DFT results

formula	space group	case	theory	remark	result
HfZrTiS3Se3	R3, rhombohedral	-	r2SCAN+D3(BJ)	-	optical absorption threshold at 10 per micron 1.313 eV; reflectance (589 nm) 44.42 %; refractive index at 589 nm 3.357; imaginary part of the refractive index at 589 nm 2.275; refractive index at 193 nm 1.869; imaginary part of the refractive index at 193 nm 1.903
Y4FeZn3	P4/mmm, tetragonal	-	HSE06	doubtful: the cells may be in different spin or electronic states, so their differences needn't come from the stated change	density of states N(E) averaged over approximately E_F ± 0.4 eV 0.617 states/eV per atom; spin polarization near the Fermi level -3.44 %; maximum local spin moment 3.372 μ_B
GaI2 (gallium diiodide)	C2, monoclinic	(100) facet, 8.2 Å film	HSE06	-	mean nearest-neighbour (NN) spacing 2.634 Å; film thickness (nucleus to nucleus) 7.747 Å; minimum distance between any two atoms 2.507 Å
Hf4CN	I41md, tetragonal	(100) facet, 11.3 Å film	BEEF-vdW	-	density of states N(E) averaged over approximately E_F ± 0.2 eV 0.662 states/eV per atom
HoRu2Si2	I4/mmm, tetragonal	(100) facet, 4.1 Å film	PBEsol+SOC	-	net spin moment 0.7 μB per atom
LaPdSi	I41md, tetragonal	(110) facet, 12.0 Å film	vdW-DF2	-	work function φ 3.4 eV
MgScAu2	Fm-3m, cubic	neutral magnesium-site vacancy, 64-atom cell, from the pure elements	r²SCAN	doubtful	ΔE_f 1.9 eV
ZrRh3Zn2	P-3m1	Hf substituting for Zr, 1 in 6	HSE12s	-	density of states N(E) averaged over approximately E_F ± 0.4 eV 0.280 states/eV per atom
PH4Br	P4/nmm	sheet, 3 layers	TASK	-	EA 2.6 eV
YHf2N3	P-3m1	(11-20) surface, 6.5 Å film	HSE06	-	work function φ 3.0 eV
KAuCl2	C2/m, monoclinic	(100) facet, 16.3 Å film	PBEsol	-	mean nearest-neighbour (NN) spacing 2.464 Å; minimum distance between any two atoms 2.249 Å
Y2H2ClI3	P3m1	neutral I-on-Cl antisite, 32-atom cell	rVV10	-	theoretical widest DOS gap near the Fermi level E_F 2.844 eV; theoretical HOMO-LUMO gap 2.844 eV
MoSSe	Pnnm	-	HSE06+D3	-	median optical transition energy 4.925 eV
PtCu3	Pm-3m	Fe substituting for Pt, 11.1% Fe	PBEsol	-	density of states N(E) averaged over approximately E_F ± 0.4 eV 0.512 states/eV per atom; spin polarization near the Fermi level -23.09 %; net spin magnetic moment per cell 3.73 μ_B; maximum local spin moment 2.952 μ_B
Au2AgAl	P4/mmm, tetragonal	neutral aluminum on the gold site, 32-atom cell	r²SCAN	-	density of states N(E) averaged over approximately E_F ± 0.4 eV 0.272 states/eV per atom
TaCu	P4/nmm	-	PBEsol	-	K_0 191 GPa